Computed values

Al2InSbSr in P3m1, #156, (11-20) facet, slab thickness = 4.5 Å / PBEsol / ionisation energy: 4.0 eV
GaAl4P5 in I-4m2, (100) surface, 7.8 Å film / BLYP+D3 / ionisation energy: 5.3 eV
SSb2SeTe in R3m, #160, two-dimensional crystal, 2 monolayers / PBE+D3(BJ) (remark: doubtful) / ionisation energy: 4.3 eV
Bi2S3Sb2Se3 in Cm, #8, two-dimensional crystal, 2 monolayers / WC (remark: doubtful) / ionisation energy: 5.7 eV
Mg2Ge3O8, (100) film, about 10 Å thick (on the ordered crystal's own axes), with Zn for the outermost Mg / LDA / ionisation energy: 7.2 eV
2H-AlN, (11-20) facet, slab thickness = 6.3 Å / HSE03 / ionisation energy: 6.5 eV; vs lab value: AlN (P63mc): ionisation energy = 9.5 eV (air-exposed epitaxial film, unchanged after sputter and anneal, synchrotron ARUPS)
AlSb in F-43m, #216, (110) facet, slab thickness = 4.4 Å / r2SCAN / ionisation energy: 5.4 eV; vs lab value: ionisation energy = 5.22 eV (single crystal, (110) face, 2e+17 carriers per cm³, 300 K, p-type, photoemission threshold)
CaSb2Zn2, (10-11)-oriented film, thickness t ≈ 14 Å / r2SCAN / ionisation energy: 4.1 eV